{"formula": "GaAl2Sb2As", "sg": "P3m1", "case": "+3% biaxial strain in the (10-10) plane, other dimensions held", "xc": "PET-OMAD-S (machine-learned potential)", "lowest optical phonon at the zone centre (negative if imaginary) [cm⁻¹]": 46.50}
{"formula": "FePtGa₂", "sg": "P4/mmm", "xc": "PBE", "remark": "doubtful: it includes the strain energy of another functional's geometry", "formation energy [eV/atom]": -0.3}